According to r2SCAN+rVV10//rev-vdW-DF2, the reaction Ir(acac)(CO)2* → Ir(CH3C(O)CHC(CH2)O)(CO)2* + H* on Si-terminated IrSi(011) (axes b < a < c) (acac: acetylacetonate) (remark: this method puts whole depositions too far uphill; a bond is so stretched that an adsorbate may be little more than its pieces) has a ΔE_rxn (species adsorbed separately) of -0.50 eV.
According to optB88-vdW//rev-vdW-DF2, splitting of chemisorbed CHNH₂ into adsorbed CNH₂ and a hydrogen adatom on Si-terminated MoSi₂(112) with the tetragonal structure (remark: not checked against measurements; the surface itself rearranges) has a ΔE_rxn (species adsorbed separately) of -0.19 eV.
At the ωB97M-V//r2SCAN+rVV10 level, the reaction [C2H3O2]* + Ru(dmbd)(CO)3 → [C2H3O2]Ru(dmbd)(CO)2* + CO (Ru(dmbd)(CO)3 = tricarbonyl(2,3-dimethylbutadiene)ruthenium) at a full inhibitor layer of acetic acid (bound by AcOH + NH2* → C2H3O2* + NH3; 4.3 per nm²), less one molecule per cell, on amorphous Si₃N₄ film surface with NH₂ and NH site densities of 4.3 and 4.3 nm⁻², respectively (lateral cell area: 1.16 nm²) (remark: not checked against measurements; its edge-sharing tetrahedra may be unusually reactive; one patch of a glass that a learned potential made; the slab has a lower form) shows an energy change of reaction from isolated reactants to adsorbed products of 0.34 eV and a reaction energy from the separated reactants to the separated products of 0.61 eV.
At the r2SCAN+rVV10//rev-vdW-DF2 level, the reaction of adsorbed W(OH) with adsorbed H to give adsorbed W and adsorbed H₂O on the Si-terminated (112) surface of tetragonal WSi₂ (remark: this method puts whole depositions too far uphill) shows a ΔE_rxn (species adsorbed separately) of 2.25 eV.
At the HSE06-D3(BJ)//r2SCAN+rVV10 level, the reaction Ru(chd)(CO)3 → Ru(chd)(CO)2* + CO (Ru(chd)(CO)3 = tricarbonyl(1,3-cyclohexadiene)ruthenium) at a full inhibitor layer of bis(dimethylamino)dimethylsilane (bound by SiMe2(NMe2)2 + H* → SiC4H12N* + C2H7N; 0.7 per nm²) on methylated amorphous SiO₂ with 2.8 Si-CH₃/nm² and 1.4 OH/nm² (model of SiOCH) (lateral cell area: 1.45 nm²) (remark: not checked against measurements; one patch of a glass that a learned potential made; the slab may have a lower form) shows a reaction energy from the separated reactants to the separated products of 1.36 eV.
At the rev-vdW-DF2 level, the reaction SiF3N(CH3)2* → SiF2N(CH3)2* + F* on Si-terminated C49-TiSi2(021) (axes a < c < b) (remark: not checked against measurements) shows a ΔE_rxn (species adsorbed separately) of -0.37 eV.
According to ωB97M-V//r2SCAN+rVV10, the reaction O-H* + MoOF4 → O-MoOF3* + HF on hydroxylated m-ZrO₂(-111) with 4.5 bridging OH/nm² (lateral cell area: 1.33 nm²) (remark: not checked against measurements; other bonds change too) has a reaction energy from the separated reactants to the separated products of -2.36 eV and a ΔE_des (gaseous product) of 0.86 eV.
At the rev-vdW-DF2 level, CO* dissociation to C* and O* on the Ru(0001) surface in the presence of preadsorbed oxygen (11.8 atoms/nm²) (simulation cell of 1.02 nm² in the surface plane) (remark: not checked against measurements) shows a ΔE_rxn (species adsorbed separately) of 2.24 eV.
At the HSE06-D3(BJ)//r2SCAN+rVV10 level, the reaction Hf(NMe2)4 → HfC8H24N4(H)* (in which the surface's O-H bond parts, with what it took from the surface in brackets; Hf(NMe2)4 = tetrakis(dimethylamido)hafnium) at a full inhibitor layer of bis(dimethylamino)dimethylsilane (bound by SiMe2(NMe2)2 + H* → SiC4H12N* + C2H7N; 1.7 per nm²) on a-HfO₂ with a surface OH coverage of 6.7 per nm² (lateral cell area: 1.19 nm²) (remark: not checked against measurements; a product has no bond to the surface, and might desorb; one patch of a glass that a learned potential made) shows an energy change of reaction from isolated reactants to adsorbed products of -0.36 eV.
At the r2SCAN+rVV10//rev-vdW-DF2 level, the reaction Mo((CH3)3CN)2Cl2* → Mo(CH3C(CH2)(CH3)N)((CH3)3CN)Cl2* + H* on Mo(110) (remark: this method puts whole depositions too far uphill) shows a ΔE_rxn (species adsorbed separately) of -0.90 eV.
At the r2SCAN+rVV10//rev-vdW-DF2 level, the reaction Cu(iPr-amd)* + H* → Cu* + HiPr-amd* on Al-terminated θ-CuAl2(001) (HiPr-amd: N,N'-diisopropylacetamidine, iPr-amd: N,N'-diisopropylacetamidinate) (remark: this method puts whole depositions too far uphill; the surface itself rearranges) shows a ΔE_rxn (species adsorbed separately) of -0.15 eV.
At the optB88-vdW//rev-vdW-DF2 level, the reaction Cu(cod)* → Cu(cyclo[CH2CH2CHCHCH2CHCHCH])* + H* on Cu(111) (cod: 1,5-cyclooctadiene) (remark: this method puts whole depositions too far uphill) shows a ΔE_rxn (species adsorbed separately) of 0.91 eV.
At the rev-vdW-DF2//r2SCAN+rVV10 level, the reaction [C2H5O]* + Hf(NMe2)4 → NMe2* + [C2H5O]Hf(NMe2)3 (Hf(NMe2)4 = tetrakis(dimethylamido)hafnium) at a full inhibitor layer of ethanol (bound by EtOH + OH* → C2H5O* + H2O; 5.4 per nm²) on amorphous Al2O3 with 7.2 OH per nm² (1.11 nm² cell) (remark: not checked against measurements; one patch of a glass that a learned potential made; the separated products may be too high; the slab has a lower form) shows a reaction energy from the separated reactants to the separated products of 0.91 eV.
At the RPBE//rev-vdW-DF2 level, the reaction Al(C2H5)3* + ScCp2Cl* → Al(C2H5)3Cl* + ScCp2* on Al/Sc-terminated Al3Sc(111) (remark: this method puts whole depositions too far uphill) shows a ΔE_rxn (species adsorbed separately) of 0.65 eV.
At the rev-vdW-DF2//r2SCAN+rVV10 level, the reaction SnCl4(g) → SnCl3* + Cl* (dissociative adsorption) at two neighbouring top atoms (bare Si and bare Si) on Si(111) surface with all other surface sites capped by H (1.15 nm² slab cell) (remark: not checked against measurements) shows a product energy referenced to the separated reactants of -3.39 eV.
At the optB88-vdW//rev-vdW-DF2 level, dissociation of adsorbed Al(C₂H₅)Br into Al(C₂H₅)* and Br* on Al-terminated Al₃Ti(110) (remark: this method puts whole depositions too far uphill) shows a ΔE_rxn (species adsorbed separately) of 0.22 eV.